compound, space group, case, theory, volume [Å³/atom]
Pd4Ni2Ge3, "Amm2, No. 38", "(001) biaxial strain, ε = +1%", DFT-PBEsol, 13.9